Y8IrCu2 (C2/m) by DFT (r2SCAN) → average net Bader charge per Y atom 1.12 e, average net Bader charge per Ir atom -3.66 e, average net Bader charge per Cu atom -2.63 e
AsHSe2 (P-1) by r2SCAN+rVV10 → nearest-neighbour H–Se distance 1.47 Å, nearest-neighbour As–Se distance 2.40 Å